YSc2Ni3 (P4/mmm), (110) surface, 4.5 Å film by DFT-HSE06 -> work function 3.0 eV
Rh₂AgSn₂, slab cut parallel to the (100) plane, thickness ≈ 11 Å, indices referred to the ordered cell, Pd substituted for the outermost Rh by DFT-HSE06 -> work function 4.8 eV
YCuPb, slab cut parallel to the (101̄0) plane, film thickness ~8 Å by DFT-r2SCAN -> work function 4.5 eV
Pt₂AgB(112̄0) surface (R3m, No. 160), thickness t = 7.6 Å by DFT-PBEsol -> work function 5.1 eV
SrZn₂Ge₂(100) surface (P4/nmm, No. 129), thickness t = 8.7 Å by DFT-PBEsol -> work function 3.8 eV
Rh₅Ni, slab cut parallel to the (110) plane, slab thickness ca. 8 Å, Miller indices {100} referred to the underlying cubic lattice by DFT-PBEsol -> work function 5.2 eV
AuGeTe₄, slab cut parallel to the (100) plane, thickness ≈ 10 Å, indices referred to the ordered cell, S substituted for the outermost Te by DFT-HSE06 -> work function 6.0 eV
Mg3La3Au2In (P-62m), (10-10) surface, 6.5 Å film by DFT-PBEsol -> work function 2.9 eV
TiAgCuAl(110) surface (P4mm, No. 99), thickness t = 8.0 Å by DFT-PBEsol -> work function 4.2 eV
cubic Mn₂FeGa(110) surface, thickness t = 6.0 Å by HISS (remark: doubtful) -> work function 4.6 eV
rock-salt neptunium antimonide(001) surface, thickness t = 18.4 Å by DFT-PBEsol -> work function 4.2 eV
Ca₃PdCu, slab cut parallel to the (010) plane, ~8 Å thick, indexed on the ordered crystal's axes by HSE03 (remark: doubtful: this k-mesh is coarse for a metal) -> work function 2.9 eV